Simulation summary

r2SCAN gives a Zn atom (bonded to 6 O; 3.92 Å from the defect) at an O vacancy holding two H (charge 0; as two H on metals; the missing O was bonded to 3 In and 1 Ga; nearest metals Ga at 1.7 Å, In at 2.1 Å, In at 2.3 Å, In at 2.6 Å and Zn at 3.4 Å) in a-InGaZnO₄ (remark: such values missed their lab check; a learned potential made the glass) a C_Q (e²qQ/h) of ⁶⁷Zn of 17.2 MHz and a ηQ of 0.33. r2SCAN on HSE06 geometries gives the (Hᵢ + Al_Si) complex in quartz (O₂Si) [P3₂21] (charge +1, spin 1/2, about C1 symmetry, nucleus: O with 2 Si at 1.60 to 1.63 Å, 2.54 Å from the atom with the most spin) (remark: HSE06, which gave the structure, may spread the hole too far; in a test radical the isotropic part was over 25% off the all-electron value) an isotropic hyperfine interaction with the oxygen-17 nucleus of -14.9 MHz and a ¹⁷O anisotropic hfi parameter (A∥ − a)/2 of -16.4 MHz.